When ScHCl2 (P63/mmc) (gap: HSE06, wavelength: 589, thickness: 500) is calculated with r²SCAN+rVV10 with independent particles and HSE06's gap, at long wavelengths, the long-wave refractive index by independent particles is 2.10 and the long-wave birefringence by independent particles is 0.160. We ran r2SCAN on Ta4W5Sn (R-3m) and found that its formation energy is 0.0 eV per atom.